Computed values

* an interstitial O at the 180° domain wall on (010) in polar orthorhombic (Pca21) HfO2, with the tetragonal pattern kept and the polar layers in register, charge -2, defect at (0, 0, 0.5) of the non-polar parent's cell, one defect per 53 Å² of wall, wall moving with oxygen staying in its cation tetrahedron: PBEsol on r²SCAN+rVV10 geometries (remark: not checked against measurements; the defect partly reverses its neighbours; the defect changes its form as the wall passes; a layer can be half reversed, so the wall's places are only nominal; the extra O can hold its layer partly reversed; the wall slides freely from some places; uncorrected for its images' field, which can attract the wall) largest overall uphill energy for the domain wall to get past the defect, easier of the two directions 0.537 eV, overall activation energy for the domain wall to cross the defect, harder direction 0.539 eV